Simulation summary

Within HSE06+BSE, Li₃MoO₃Br₃ (R3) is found to have a binding energy E_bind of the lowest momentum-direct exciton of 0.962 eV and a lowest bright exciton energy of 2.283 eV.
Within SevenNet-l3i5 (machine-learned potential), ordered Cd₀.₈₇₅Zn₀.₁₂₅S₀.₈₇₅Se₀.₁₂₅ (R3m) is found to have a C44 of 13.55 GPa, a polycrystalline Poisson's ratio ν (Hill average) of 0.366, a speed of sound (longitudinal, polycrystalline) of 4.012 km/s, a vt (polycrystal) of 1.844 km/s and a Debye temperature from elastic constants of 209.1 K.